rev-vdW-DF2 predicts that an adlayer of CN on Mo(110) (1.12 nm² cell) (remark: the surface itself rearranges; a forced packing, past saturation) has a work function Φ at 8.0 nm⁻² of 6.23 eV and a mean net charge per adsorbate from Bader analysis, coverage 8.0 per nm² of -1.06 e.
rev-vdW-DF2//r²SCAN+rVV10 gives initially clean TiN(100) with 11.2 nm⁻² N exchanged for O (lateral cell area of 0.71 nm²) (remark: the slab may be too thin) a Φ of 2.86 eV and a Δφ vs. the unmodified surface of -0.33 eV.
RPBE//r²SCAN+rVV10 gives initially bare cubic TaN(100), after replacing 1.3 N per nm² by 3 Cl each (0.77 nm² cell) (remark: r2SCAN+rVV10's magnetism here may be an artefact; the starting surface has a lower form) a Φ of 4.79 eV and a Δφ vs. the unmodified surface of 1.85 eV.
rev-vdW-DF2//r²SCAN+rVV10 gives Cl-adsorbed Ru(0001) (θ = 1.3 Cl/nm², initially adsorbate-free surface) (lateral cell area of 0.76 nm²) (remark: r2SCAN+rVV10 missed its lab check on level shifts) a Φ of 5.16 eV and a Δφ vs. the unmodified surface of -0.07 eV.
rev-vdW-DF2 predicts that Br-covered tetragonal WSi2(112) surface with Si termination (atomic Br adlayer) (simulation cell of 1.24 nm² in the surface plane) has a work function Φ at 0.8 nm⁻² of 4.86 eV, a mean net charge per adsorbate from Bader analysis, coverage 0.8 per nm² of -0.64 e, a work function Φ at 3.2 nm⁻² of 5.35 eV, a mean net charge per adsorbate from Bader analysis, coverage 3.2 per nm² of -0.62 e, a work function Φ at 4.8 nm⁻² of 5.58 eV and a mean net charge per adsorbate from Bader analysis, coverage 4.8 per nm² of -0.61 e.
RPBE on rescaled r²SCAN geometries gives a free-standing (100) slab, 1.95 nm thick, of AlIr (space group Pm-3m) (13-atomic-layer slab with two Al-terminated surfaces) (remark: this method missed its lab check on elements' work functions; the relaxation wasn't fully converged) a work function Φ of 4.13 eV.
r²SCAN+rVV10 predicts that pseudomorphic Os on W(100) (2 monolayers) (remark: the slab's magnetism may be an artefact) has a WF of 4.64 eV, a minimum first-layer–substrate W distance of 2.73 Å, a QTAIM (Bader) charge per atom of the first layer of -0.31 e, a magnitude of the Hirshfeld spin moment per top-layer atom of 0.01 μB and a surface d-band center vs. EF, top layer of -1.95 eV.
rev-vdW-DF2 predicts that an adsorbed C6H6 layer on the Si-terminated (021) surface of C49-phase TiSi2 (lattice constants a < c < b) (simulation cell of 1.9 nm² in the surface plane) has a work function Φ at 0.5 nm⁻² of 4.73 eV, a mean net charge per adsorbate from Bader analysis, coverage 0.5 per nm² of 0.03 e, a work function Φ at 1.1 nm⁻² of 4.59 eV, a mean net charge per adsorbate from Bader analysis, coverage 1.1 per nm² of 0.02 e, a work function Φ at 1.6 nm⁻² of 4.54 eV and a mean net charge per adsorbate from Bader analysis, coverage 1.6 per nm² of 0.00 e.